First-principles data

Task: estimate the r²SCAN+rVV10 result for the reaction O-Si(NCO)3* + H2O → O-Si(NCO)2(OH)* + HNCO (co-reactant's ligand exchange; following O-H* + Si(NCO)4 → O-Si(NCO)3* + HNCO; the grafted Si is bonded to one O of the surface) on amorphous SiO2 with 4.1 OH per nm² (1.45 nm² cell) (remark: one patch of a glass that a learned potential made).
Answer: length of the newly formed Si–O bond in the product 1.62 Å and length of the newly formed H–O bond in the product 0.97 Å

Q: What does r²SCAN+rVV10 give for the etch step (*N)(*O)2SiF + H2O(g) → (*N)(*O)SiF(OH) + *OH (H2O breaking the Si-O back bond) on amorphous Si2N2O with surface concentrations [NH2] = 1.7 nm⁻², [OH] = 3.4 nm⁻² and [NH] = 3.4 nm⁻² (at the Si that starts bonded to F at 1.59, O at 1.62, O at 1.62 and N at 1.70 Å, whose 1.62 Å bond breaks, 1.18 nm² cell) (remark: its edge-sharing tetrahedra may be unusually reactive; one patch of a glass that a learned potential made; one site of one small amorphous model; the surface is metastable, as it has a lower form)?
A: The length of the newly formed Si–O bond in the product is 1.62 Å and the length of the newly formed O–H bond in the product is 0.97 Å.

Task: estimate the r²SCAN+rVV10 result for the reaction O-H* + SiHMe(OEt)2 → O-SiHMe(OEt)* + EtOH (first ligand exchange) on hydroxylated α-Al2O3(0001) (15.3 bridging OH nm⁻²) (1.37 nm² cell).
Answer: length of the newly formed Si–O bond in the product 1.62 Å

Q: What does r²SCAN+rVV10 give for the reaction O-H* + Si2Cl6 → O-Si(SiCl3)Cl2* + HCl (first ligand exchange; SiCl3 = trichlorosilyl) on amorphous HfO2 with 6.7 OH per nm² (1.19 nm² cell) (remark: one patch of a glass that a learned potential made; other bonds change too)?
A: The length of the newly formed Si–O bond in the product is 1.58 Å.